First-principles data

According to r²SCAN, an O atom (bonded to 1 In, 1 Ga and 1 Zn; 2.33 Å from the defect) at interstitial H (charge -1; as a hydroxyl; nearest metals Zn at 2.4 Å, Zn at 2.4 Å, Ga at 2.7 Å, In at 3.0 Å and Zn at 3.4 Å) in amorphous InGaZnO4 of low density (5.24 g/cm³) (remark: not checked against measurements; a learned potential made the glass; metals trap two of the electrons, and in HSE06 such forms are almost never as stable as charge +1; includes a lasting rearrangement of the glass; without the cell's charged background, about 0.2 eV higher per unit of positive charge; with the core hole its sign may differ) has a ΔE_B(O 1s, initial state) with respect to the pristine-film O average of -0.63 eV and an initial-state O 1s core-level binding energy shift relative to the same atom in the defect-free structure of -0.04 eV.